First-principles data

## rhombohedral perovskite BiAlO3
G0W0 with spin-orbit coupling results
computed E_gap: 3.93 eV